At the DFT-r2SCAN level, bromine replacing oxygen in ordered PbZr<sub>0.5</sub>Ti<sub>0.5</sub>O<sub>3</sub> [No. 160] (on the 9b site with 1 Ti + 1 Zr neighbours at a mean 2.05 Å) shows a nearest-neighbor Br-Ti distance (charge state +1) of 2.43 angstrom and a displacement of Br from the lattice site in charge state +1 of 0.39 angstrom. According to rev-vdW-DF2, the band of the umbrella of CH3 bonded to O (2 modes per cell) at the reacting site after the step O-Hf(OMe)3* → O-HfH(OMe)2* + H2C=O (earlier: Hf(OMe)4 monomer binds at O-H and loses OMe as MeOH) on α-cristobalite SiO2(101) with 4.9 single silanols per nm² (1.6 nm² cell) (remark: not checked against measurements; the product may have lower forms) has an integrated IR absorption intensity per cell, polarised along the surface normal of 0.5 km/mol. At the RPBE level, Cu (fcc) sigma-3 (112)[1-10] symmetric tilt grain boundary containing W (one solute atom per 0.63 nm²) (remark: only its sign in r2SCAN was checked against measurements) shows a solute-induced change in the work of separation per solute atom in the Rice-Wang model, solute staying where cleavage leaves it (negative = embrittling) of 0.86 eV. At the PBEsol (partly with r²SCAN force constants) + T-matrix and Boltzmann transport level, carbon at an interstitial site in rock-salt magnesia (charge +4, no free-carrier scattering, 1e20 defects/cm³) (remark: the same calculation in r2SCAN missed its lab check on dopants that give free carriers; the defect's scattering is probably a little low) shows an average phonon-defect scattering rate at 2 THz of 14 ns⁻¹, an average phonon-defect scattering rate at 3 THz of 59 ns⁻¹, an average phonon-defect scattering rate at 4 THz of 340 ns⁻¹, an average phonon-defect scattering rate at 6 THz of 250 ns⁻¹, an average phonon-defect scattering rate at 8 THz of 310 ns⁻¹ and an average phonon-defect scattering rate at 12 THz of 380 ns⁻¹. According to PBEsol on r²SCAN geometries, one impact of a neutral 25 eV Br atom on bare monoclinic HfO2(-111) (incident along the normal, on a line that passes 0.80 Å from O 1.2 Å below the top and 1.59 Å from Hf 1.2 Å below the top, slab at 0 K) (remark: not checked against measurements; one trajectory, not a mean) has a lasting energy change of the relaxed slab holding the Br and whatever left it, at rest, relative to the untouched slab and the free projectile of -1.04 eV. At the HSE06-D3(BJ)//r²SCAN+rVV10 level, the reaction Zn* + 2 F* + 2 H2O(g) → Zn vacancy + Zn(OH)2(g) + 2 HF(g) at a top Zn atom (originally bonded to 5 F) on ZnF<sub>2</sub>(110) slab (1.65 nm² cell) (remark: r2SCAN+rVV10 missed its lab check on which materials etch) shows an overall reaction energy per removed atom of 4.19 eV. At the RPBE + transition-state theory with a kT/h prefactor level, an O DB with two Al back bonds near the amorphous Al<sub>2</sub>O<sub>3</sub>/monolayer WSe<sub>2</sub> interface (1.3 Å into the amorphous Al2O3 from interface 1, total charge 0, reaction: O-H + H′2 → O-H′ + HH′) (remark: one path at one site in one model; not checked against measurements) shows a log10(k<sub>f</sub>/s⁻¹) with zero-point energy correction at 125 °C of 3.9, a log10(k<sub>f</sub>/s⁻¹) with zero-point energy correction at 400 °C of 7.8, a log10 k<sub>r</sub> (s⁻¹, ZPE-corrected, T = 125 °C) of 3.9 and a log10 k<sub>r</sub> (s⁻¹, ZPE-corrected, T = 400 °C) of 7.8. At the r²SCAN with half a core hole level, an O atom (neighbours Ga at 1.80 Å (which has 4 O), In at 2.07 Å (6 O), In at 2.10 Å (6 O)) in amorphous In-Ga-Zn oxide (In:Ga:Zn = 10:1:1) (defect-free, quenched sample 6, 1 eV broadening, energy scale calibrated to ZnO's measured peak) (remark: such values missed their lab check; a learned potential made the glass) shows an O K-edge XAS peak position (5th of 5 peaks) of 544.8 eV. At the r²SCAN ΔSCF level, an O atom (neighbours Ga at 1.84 Å (which has 4 O), Ga at 1.93 Å (5 O), Zn at 1.97 Å (4 O)) in amorphous GaZnO_x (Ga/Zn = 5/1) (defect-free, quenched sample 4) (remark: not checked against measurements; a learned potential made the glass) shows an O 1s core-level shift (CLS) from the mean O binding energy in the pristine film of -0.33 eV. At the DFT-r2SCAN level, zinc blende AlN with Li on 2.08% of the cation sites and Si on 4.17% of the cation sites (stress-free, one quasi-random Al45Si2LiN48 cell) (remark: not checked against measurements) shows a ΔE vs. wurtzite (B4) of 56.2 meV per formula unit. According to RPBE on r²SCAN geometries, germanium diffusion via vacancies in ruthenium monosilicide [No. 221] (on Ru's site, paired with a vacancy of Ru, rich limits set by the pure elements or spontaneous vacancies, ignoring other compounds) (remark: the same calculation in r2SCAN missed its lab check; may not be converged with the cell's size; an upper bound; diffusion in real samples may be far faster) has a Q with thermal equilibrium vacancies (Ru-rich limit) of 3.64 eV and a Q with thermal equilibrium vacancies (Si-rich limit) of 3.17 eV. At the r²SCAN on HSE06 geometries level, a pair made of niobium replacing zirconium and hafnium replacing zirconium in monoclinic zirconium oxide [No. 14] (charge -1, spin 1, about C1 symmetry, nucleus: O with 3 Zr at 2.14 to 2.22 Å and 1 Nb at 2.27 Å, 2.27 Å from the atom with the most spin) (remark: in a test radical the isotropic part was over 25% off the all-electron value) shows a ¹⁷O isotropic hyperfine coupling constant of -0.86 MHz and an axial component of the ¹⁷O hyperfine tensor, (A∥ − A<sub>iso</sub>)/2 of 0.86 MHz. According to LAK on r²SCAN geometries, an O atom (bonded to 3 Ga; 3.12 Å from the defect) at an O vacancy (charge 0; the missing O was bonded to 1 In and 2 Ga; nearest metals Ga at 1.5 Å, In at 1.6 Å, Ga at 2.6 Å, Ga at 3.3 Å and In at 3.4 Å) in amorphous InGaO_x (In/Ga = 1/1) (remark: such values missed their lab check; a learned potential made the glass) has a ¹⁷O NMR quadrupolar coupling parameter C_Q of 4.32 MHz. At the BEEF-vdW on rev-vdW-DF2 geometries level, an ordered monolayer of the carboxylic acid C13H26O2 (R-COOH → RCOO* + ½ H2, R = dodecyl) on Nb(110) (clean surface) (3.72 molecules per nm², 2 per cell) (remark: not checked against measurements) shows a work function of the unfunctionalized surface of 4.67 eV. According to r²SCAN+rVV10//rev-vdW-DF2, the reaction O2* → 2 O* on Ir(111) precovered with 1.9 (Cp) per nm² (1.61 nm² cell) (remark: not checked against measurements; an adsorbed state may be short-lived; the layer has a lower arrangement that the search missed) has a Δ<sub>r</sub>E for separately adsorbed species of -2.50 eV. According to DFT-r2SCAN, C replacing O, with added H, close to the interface of the a-SiO<sub>2</sub>/a-InGaZnO<sub>4</sub> heterostructure, model no. 2 (1.9 Å into the amorphous InGaZnO4 from interface 1) (remark: one site in one model; the passivant doesn't stay bonded at the defect; its depth differs with its charge; this method missed its lab check) has a bond length O-H (q = +7) of 0.973 angstrom, a harmonic ν(O-H) at charge state +7 of 3668 cm⁻¹, an anharmonic O–H stretch-mode frequency at charge state +7 of 3495 cm⁻¹, a harmonic O-D stretching-mode wavenumber in the +7 charge state of 2670 cm⁻¹ and an anharmonic fundamental O–²H stretch wavenumber, charge state +7 of 2578 cm⁻¹. According to RPBE, In diffusion along the Σ5 (310)[001] symmetric tilt grain boundary in fcc Rh (remark: the same calculation in r2SCAN missed its lab check) has an E<sub>segr</sub> vs the solute in its ground-state site in bulk Rh (<0 = bound) of -0.68 eV. At the DFT-HSE06 level, Al on Zr's site near the interface of amorphous ZrO2 on amorphous Al2O3 (0.7 Å into the amorphous ZrO2 from interface 1, at a site bonded to 7 O) (remark: one site in one model; includes a wider rearrangement of the stack; involves a charge at which the stack's own anions bond to each other; this method missed its lab check) shows a (+1/-1) charge transition level above the VBM of amorphous ZrO<sub>2</sub> of 1.40 eV, an E<sub>CBM</sub>(a-ZrO<sub>2</sub>) − ε(+1/-1) of 3.66 eV, a (+1/-1) charge transition level above the VBM of amorphous Al<sub>2</sub>O<sub>3</sub> of 1.45 eV and an E<sub>CBM</sub>(a-Al<sub>2</sub>O<sub>3</sub>) − ε(+1/-1) of 3.99 eV. At the DFT-r2SCAN level, oxygen replacing sulfur in molybdenite (molybdenum(IV) sulfide) [No. 194] (2H polytype, at the measured lattice, charge 0, C3v symmetry, local vibrational mode: the 3rd highest of 3, mostly of atoms other than the defect's O, in a phonon gap) (remark: its lab check passed, but had no case like this) shows a harmonic wavenumber ν̃ of 251 cm⁻¹. At the rev-vdW-DF2 level, the reaction SiHCl3* → SiHCl2* + Cl* on Co/Si-terminated CoSi(100) precovered with 8.5 Cl per nm² (1.17 nm² cell) (remark: this method missed its lab check on clean surfaces' barriers; the saddle has no imaginary mode on a rigid slab; the layer rearranges into a higher form than its reference, and a lower one may exist; it binds differently on the clean surface) shows a change in transition-state energy from the clean surface, with both energies relative to the gas of 3.34 eV. According to DFT-HSE06, vanadium replacing tin in rutile stannic oxide (charge 0, spin 1/2, about D2h symmetry, nucleus: O with 3 Sn at 2.05 to 2.07 Å, 3.8 Å from the atom with the most spin, mean of 4 alike) has a ¹⁷O isotropic hyperfine coupling constant of -2.81 MHz, an axial component of the ¹⁷O hyperfine tensor, (A∥ − A<sub>iso</sub>)/2 of -0.51 MHz, an eQV_zz/h at the ¹⁷O nucleus of 6.59 MHz, a quadrupolar asymmetry parameter η<sub>Q</sub> of 0.10, a ∫(ρ↑ − ρ↓) dV over the atom's Voronoi cell of 0.003 electrons and a spin-up minus spin-down p occupation in the atom's PAW sphere of 0.002 electrons. At the DFT-HSE06 level, a pair made of magnesium replacing gallium and beryllium replacing gallium in β-gallia [No. 12] (in its lowest form at each charge) (remark: the pair may not be bound; not checked against measurements) shows an E(-/2-) - E<sub>VBM</sub> of 1.62 eV, a d(E<sub>T</sub> − E<sub>V</sub>)/dp, -1/-2 level of 0 meV/GPa and a pressure coefficient of the (-1/-2) transition level relative to the conduction band, as depth below the CBM of 47 meV/GPa. At the rev-vdW-DF2//r²SCAN+rVV10 level, O<sub>3</sub> adsorbed on a clean 4H-SiC (11-20) slab (coverage 0.93 per nm², reacted: split into 3 × O (on Si), 2 O-O bonds opened) (remark: the same calculation in r2SCAN+rVV10 missed its lab check; other products may be lower) shows an adsorption energy of the reacted state relative to the gas-phase molecule (negative if exothermic) of -9.63 eV. According to harmonic transition-state theory on RPBE//rev-vdW-DF2, the reaction Ru(Me-amd)2(CO)2* → Ru(Me-amd)(CO)2* + Me-amd* on Ru(0001) precovered with 3.8 NH per nm² (1.59 nm² cell, Me-amd: N,N'-dimethylacetamidinate) (remark: the barrier may be far too high, as the path may not begin at the reactant's lowest pose; DFT didn't follow the whole path; may be too fast, as any rise to the separated fragments isn't counted; the reactant is unbound in this method, so this means little) has a log10(k<sub>1</sub>/s⁻¹), forward step, T = 200 °C of 12.5, a log10(k<sub>1</sub>/s⁻¹), forward step, T = 300 °C of 12.8 and a log10(k<sub>1</sub>/s⁻¹), forward step, T = 400 °C of 13.0. At the optB86b-vdW level, a parallel bilayer of WSi2N4 in AbBcBbA AbBcBbA stacking (under a vertical pressure of 8 GPa, sites lettered from the bottom, anions in capitals) (remark: not checked against measurements) shows an energy (enthalpy) relative to AbBcBbA BcCaCcB stacking of 216.22 meV per unit cell and a distance from the top atomic plane of the lower layer to the bottom atomic plane of the upper layer of 2.983 angstrom. According to r²SCAN-D4/SMD//B3LYP-D4, Ge-N bond breaking by aqueous HCl etchant on surface-oxidized Ge nitride (surface cluster model GeF<sub>3</sub>-NH<sub>2</sub>) (3 further explicit waters, etchant at 1 mol/L, its parts already together, an alternative to the lowest path found, associative path) (remark: this method missed its lab check) has a largest free energy barrier at 25 °C measured from the reactants or any preceding minimum of 81.6 kJ/mol. According to DFT-r2SCAN, a Ga atom (bonded to 4 O; 3.28 Å from the defect) at an O vacancy (charge +2; the missing O was bonded to 2 Ga and 1 Zn; nearest metals Zn at 1.8 Å, Ga at 2.1 Å, Ga at 2.6 Å, Zn at 3.0 Å and Ga at 3.3 Å) in amorphous Ga-Zn oxide (Ga:Zn = 2:1) (remark: not checked against measurements; a learned potential made the glass; without the cell's charged background, about 0.2 eV higher per unit of positive charge; with the core hole its sign may differ) has a ΔE<sub>B</sub>(Ga 1s, initial state) with respect to the pristine-film Ga average of 0.85 eV and a Ga 1s binding energy shift without final-state effects, relative to the same atom in the absence of the defect of 0.53 eV. At the PBEsol on r²SCAN geometries level, interstitial oxygen at a coherent (111) twin boundary in platinum [No. 225] (remark: not checked against measurements) shows a segregation energy at the lowest-energy site in the fault (negative = bound) of -0.229 eV. At the r²SCAN on r²SCAN+rVV10 geometries level, one Kr atom in TiSi<sub>2</sub>O<sub>6</sub> (amorphous) (at one cell's lowest site, centred 3.24 Å from the nearest atom of the undisturbed glass, closest contact Kr to O 3.35 Å) (remark: not checked against measurements; a learned potential made the glass; bonds of the glass change) shows an E<sub>sol</sub> (vs. free gas, < 0 if bound) of -0.04 eV. At the r²SCAN molecular dynamics level, the recoil ejection of WCl from the surface of Cl-modified W(110) (10.6 Cl nm⁻² added to the bare surface) (kick along the outward normal to the group WCl as a whole, which has 10 W-W bonds to the surface and whose W lies 2.38 Å below the highest atom, 0.85 nm² cell at 0 K, one trajectory after a recoil of 10.86 eV) shows an increase in potential energy at t = 181.91 fs of 8.15 eV, an increase in potential energy at t = 217.63 fs of 8.12 eV, an increase in potential energy at t = 257.82 fs of 8.28 eV and an increase in potential energy at t = 311.41 fs of 9.37 eV. At the DD-RSH-CAM level, titanium at an interstitial site in ordered Mg<sub>0.125</sub>Zn<sub>0.875</sub>Se [No. 216] (an ordered alloy) (remark: a lower state may be missing; a further charge may be stable; this method missed its lab check) shows a lowest stable net charge of 0.00 e. According to RPBE//rev-vdW-DF2, the reaction Ti(CH3)2Cp2* + H* → Ti(CH3)2(Cp)* + CpH* on Si/Ti-terminated C54-TiSi2(131) (axes a < b < c) (remark: the path may rise further; only an estimate, as no saddle converged) has an activation energy E<sub>a</sub> (reference: reactants adsorbed separately) of 0.51 eV.